DFT results

harmonic transition-state theory on rev-vdW-DF2 gives Si3H8_ads + Br_ads → SiH3SiH2SiH2_ads + HBr_ads on the Si termination of hexagonal MoSi2(10-11) (remark: this method missed its lab check on barriers; the surface itself rearranges) a log10 of the forward rate constant in s⁻¹ (200 °C, per site at unit coverages) of -5.6, a log10 of the forward rate constant in s⁻¹ (300 °C, per site at unit coverages) of -2.5 and a log10 of the forward rate constant in s⁻¹ (400 °C, per site at unit coverages) of -0.3.
harmonic transition-state theory on RPBE//rev-vdW-DF2 predicts that the reaction CuI* → Cu* + I* on Al/Cu-terminated θ-CuAl2(101) has a log10 of the forward rate constant in s⁻¹ (200 °C) of 11.8, a log10 of the forward rate constant in s⁻¹ (300 °C) of 11.9, a log10 of the forward rate constant in s⁻¹ (400 °C) of 11.9, a log10 of the backward rate constant in s⁻¹ (300 °C, per site at unit coverages) of 10.8 and a log10 of the reaction probability per collision from the gas (300 °C) of 0.0.
harmonic transition-state theory on rev-vdW-DF2 predicts that the decomposition of surface-bound CHCCHCHC to surface-bound CCHCHC and CH on aluminum-terminated Ni2Al3(10-11) (remark: this method missed its lab check on barriers) has a log10 of the forward rate constant in s⁻¹ (200 °C) of -1.0, a log10 of the forward rate constant in s⁻¹ (300 °C) of 1.4, a log10 of the forward rate constant in s⁻¹ (400 °C) of 3.2 and a log10 of the backward rate constant in s⁻¹ (300 °C, per site at unit coverages) of -4.3.
harmonic transition-state theory on RPBE//rev-vdW-DF2 predicts that the step N2O* → N2* + O* on hfac-precovered Ir(111) (1.9 hfac/nm²) (1.61 nm² cell, hfac: hexafluoroacetylacetonate) (remark: the reactant is unbound in this method, so this means little) has a log10 of the forward rate constant in s⁻¹ (200 °C) of 13.0, a log10 of the forward rate constant in s⁻¹ (300 °C) of 13.1 and a log10 of the forward rate constant in s⁻¹ (400 °C) of 13.1.
harmonic transition-state theory on RPBE//rev-vdW-DF2 predicts that the reaction Si3H8* → SiH3SiH2SiH2* + H* on Si-terminated IrSi(011) (axes b < a < c) precovered with 4.4 PF3 per nm² (1.57 nm² cell) (remark: the reactant is unbound in this method, so this means little) has a log10 of the forward rate constant in s⁻¹ (200 °C) of -9.8, a log10 of the forward rate constant in s⁻¹ (300 °C) of -6.3 and a log10 of the forward rate constant in s⁻¹ (400 °C) of -3.7.
harmonic transition-state theory on optB88-vdW//rev-vdW-DF2 predicts that the dissociation of adsorbed (CH3)3CNH2 into adsorbed (CH3)3CNH and H on N(CH3)2-precovered Mo(110) (3.6 N(CH3)2 per nm²) (1.12 nm² cell) (remark: the same calculation in rev-vdW-DF2 missed its lab check on clean surfaces' barriers; the layer rearranges into a higher form than its reference, and a lower one may exist; may be too fast, as any rise to the separated fragments isn't counted) has a log10 of the forward rate constant in s⁻¹ (200 °C) of 5.3, a log10 of the forward rate constant in s⁻¹ (300 °C) of 6.6, a log10 of the forward rate constant in s⁻¹ (400 °C) of 7.6 and a log10 of the reaction probability per collision from the gas (300 °C, if the layer doesn't block it) of -8.7.
harmonic transition-state theory on r2SCAN+rVV10//rev-vdW-DF2 predicts that the surface reaction Ni(CH2CHCH2)2* → Ni(CH2CHCH2)(CH2CCH2)* + H* on silicon-terminated NiSi2(111) precovered with 2.6 N(CH3)2/nm² (1.15 nm² cell) (remark: the same calculation in rev-vdW-DF2 missed its lab check on clean surfaces' barriers; the barrier may be too low, as DFT didn't follow the whole path; may be too fast, as any rise to the separated fragments isn't counted) has a log10 of the forward rate constant in s⁻¹ (200 °C) of -1.9, a log10 of the forward rate constant in s⁻¹ (300 °C) of 0.9, a log10 of the forward rate constant in s⁻¹ (400 °C) of 2.9 and a log10 of the reaction probability per collision from the gas (300 °C, if the layer doesn't block it) of 0.0.
harmonic transition-state theory on optB88-vdW//rev-vdW-DF2 predicts that dissociation of adsorbed Al(CH3)2ClI into Al(CH3)2I* and Cl* on Al-terminated ZrAl3(110) (D0₂₃ structure) (remark: the same calculation in rev-vdW-DF2 missed its lab check on barriers) has a log10 of the forward rate constant in s⁻¹ (200 °C) of 6.4, a log10 of the forward rate constant in s⁻¹ (300 °C) of 7.6, a log10 of the forward rate constant in s⁻¹ (400 °C) of 8.4 and a log10 of the backward rate constant in s⁻¹ (300 °C, per site at unit coverages) of 6.8.
harmonic transition-state theory on optB88-vdW//rev-vdW-DF2 predicts that the decomposition of surface-bound Al(CH2CHCH2)(CH3) to surface-bound Al(CH3) and CH2CHCH2 on aluminum-terminated NiAl(100) (remark: the same calculation in rev-vdW-DF2 missed its lab check on barriers) has a log10 of the forward rate constant in s⁻¹ (200 °C) of 11.4, a log10 of the forward rate constant in s⁻¹ (300 °C) of 11.6, a log10 of the forward rate constant in s⁻¹ (400 °C) of 11.7 and a log10 of the backward rate constant in s⁻¹ (300 °C, per site at unit coverages) of 2.1.
harmonic transition-state theory on optB88-vdW//rev-vdW-DF2 predicts that SiH4(ads) → SiH3(ads) + H(ads) over EtCp-precovered (1.9 per nm²) Ni/Si-terminated NiSi(111) (1.54 nm² cell) (remark: the same calculation in rev-vdW-DF2 missed its lab check on clean surfaces' barriers; an adsorbed state may be short-lived; the saddle has no imaginary mode on a rigid slab) has a log10 of the forward rate constant in s⁻¹ (200 °C) of 8.2, a log10 of the forward rate constant in s⁻¹ (300 °C) of 8.7 and a log10 of the forward rate constant in s⁻¹ (400 °C) of 9.1.
harmonic transition-state theory on r2SCAN+rVV10//rev-vdW-DF2 gives the reaction NiCp(NO)* + O* → Ni(NO)* + cyclo[CH(O)CHCHCHCH]* on Ni(111) (remark: the same calculation in rev-vdW-DF2 missed its lab check on barriers; the barrier may be too low, as DFT didn't follow the whole path; only an estimate, as no saddle converged) a log10 of the forward rate constant in s⁻¹ (200 °C, per site at unit coverages) of -9.2, a log10 of the forward rate constant in s⁻¹ (300 °C, per site at unit coverages) of -5.3 and a log10 of the forward rate constant in s⁻¹ (400 °C, per site at unit coverages) of -2.6.
harmonic transition-state theory on RPBE//rev-vdW-DF2 gives HCOOH* → COOH* + H* on Ru(0001) precovered with 5.9 Cl/nm² (1.02 nm² cell) a log10 of the forward rate constant in s⁻¹ (200 °C) of 3.9, a log10 of the forward rate constant in s⁻¹ (300 °C) of 5.3, a log10 of the forward rate constant in s⁻¹ (400 °C) of 6.4 and a log10 of the backward rate constant in s⁻¹ (300 °C, per site at unit coverages) of 4.4.